First-principles data

interface of Al0.4375Ga0.5625As0.25Sb0.75 with In0.0625Al0.5625Ga0.375Sb, (001) orientation, at the in-plane lattice constant of InAs / HSE06 + SOC / CBO (In0.0625Al0.5625Ga0.375Sb relative to Al0.4375Ga0.5625As0.25Sb0.75): 0.233 eV / VBO (Al0.4375Ga0.5625As0.25Sb0.75 relative to In0.0625Al0.5625Ga0.375Sb): -0.067 eV / computed Eg(Al0.4375Ga0.5625As0.25Sb0.75): 1.042 eV / computed Eg(In0.0625Al0.5625Ga0.375Sb): 1.207 eV
interface of AlGaSb (Al content 31.25%) with InGaSb (In content 12.5%), (001) orientation, at the in-plane lattice constant of GaSb / HSE06 + SOC / CBO (In0.125Ga0.875Sb relative to Al0.3125Ga0.6875Sb): -0.347 eV / VBO (Al0.3125Ga0.6875Sb relative to In0.125Ga0.875Sb): -0.183 eV / computed Eg(Al0.3125Ga0.6875Sb): 0.984 eV / computed Eg(In0.125Ga0.875Sb): 0.453 eV